| crystal | symmetry | case | method | remark | valence band maximum below the vacuum level [eV] |
|---|---|---|---|---|---|
| ordered Na0.5Li0.5C | Imm2, no. 44 | (1 0 0)-oriented surface, slab thickness = 6.1 Å | GGA-PBE | - | 5.02 |
| strontium fluoride | - | slab cut parallel to the (110) plane, thickness ≈ 8 Å, Ba substituted for the outermost Sr | GGA-PBEsol | - | 6.23 |
| ZnSiN2 | R3m | (11-20) surface, 4.5 Å film | PBE+D3(BJ) | - | 5.50 |
| LiZnN | F-43m | (110) surface, 8.7 Å film | RPBE+D3 | - | 3.73 |
| BiSbS3 | C2/m, no. 12 | free-standing 2D crystal, 2L | PBE+D3(BJ) | - | 5.76 |
| tin diselenide | - | free-standing 2D crystal | GGA-PBE | - | 5.95 |
| Si5C | I-4m2, no. 119 | (1 0 0)-oriented surface, 3.6 Å layer with hydrogen surface passivation | PBEsol+D3(BJ) | - | 4.33 |
| ordered Sc2S1.5Se1.5 | - | neutral Se-on-S antisite (SeS) (6-fold site) in a sheet, 20 atoms per supercell | WC | - | 6.43 |
| InAlBi2 | R-3m | (11-20) surface, 4.3 Å film | GGA-PBE | - | 4.31 |
| ordered Ge0.5Si0.5O2 | Cmmm, no. 65 | (0 1 0)-oriented surface, slab thickness = 12.3 Å | HSE06@PBE | - | 9.13 |
| SrPbZrTiO6 | I-4, no. 82 | (1 0 0)-oriented surface, slab thickness = 5.7 Å | GGA-PBE | - | 4.96 |
| ordered Sc0.75Al0.25N | C2/m, no. 12 | (0 1 0)-oriented surface, slab thickness = 6.2 Å | HSEsol | - | 4.05 |
| HgSiN2 | P3m1, no. 156 | (11-20)-oriented surface, slab thickness = 4.7 Å | GGA-PBE | doubtful: the cells may differ in a second way, such as a distortion that only some of them made, so their differences needn't come from the stated change | 5.88 |
| Hf2ZrSeS5 | - | neutral Se-on-S antisite (SeS) (site 2 of 3) in a sheet, 36 atoms per supercell | GGA-PBE | doubtful | 6.29 |
| BiGaO3 | C2/m, no. 12 | (0 0 1)-oriented surface, slab thickness = 13.8 Å | GGA-PBE | - | 5.11 |
| Cs2NiO2 | I4/mmm | (110) surface, 12.3 Å film | GGA-PBEsol | - | 3.63 |